GeSi2 (space group I41/amd), +2.4% biaxial strain in (001), no Poisson relaxation / GFN1-xTB (tight binding) / strain energy E_s: 13.18 meV atom⁻¹ / mean biaxial stress (tension positive): 3.572 GPa
SnTi2N (space group R-3m) / HISS / density of states within about 0.2 eV of the Fermi energy: 0.449 states/eV per atom / mean carrier speed at the Fermi energy: 5.644 10⁵ m/s
Hf2TiRu3Al6 (space group Imm2) / PBE0 (remark: doubtful: it includes the strain energy of another functional's geometry) / mixing energy relative to TiRuAl2 and HfRuAl2 in the F-43m structure: -1.932 meV atom⁻¹
CdIrSr2 (space group Cm), +2.25% biaxial strain in (001), no Poisson relaxation / DFT-PBEsol (remark: without LO-TO splitting) / maximum zone-center phonon frequency (no LO-TO splitting): 161 1/cm
InCdRbCl6 (space group P312) / DFT (r2SCAN) / cell volume per atom: 32 Å³ per atom
Cu3AsSe4 (space group I-42m), under +4.5% shear between [110] and [001] / DFT (r2SCAN) / density of states within about 0.2 eV of the Fermi energy: 0.275 states/eV per atom / strain energy E_s: 4.824 meV atom⁻¹ / tangential stress: 1.587 GPa
NiRhRuTa (space group Pmmm) / DFT (r2SCAN) / D_calc: 13.45 g/cm3 / nearest-neighbor distance averaged over all atoms: 2.648 angstrom / lattice constant a: 3.670 angstrom / cell length b: 3.819 angstrom / lattice constant c: 3.908 angstrom / Rh-site bond length averaged over the 12 nearest neighbours: 2.687 angstrom
IrTi3Nb2 (space group R-3m), constrained to the Zr2Ti3Ir lattice / SevenNet-0 (machine-learned potential) / lowest ω_opt(Γ) (< 0 if imaginary): -26.21 1/cm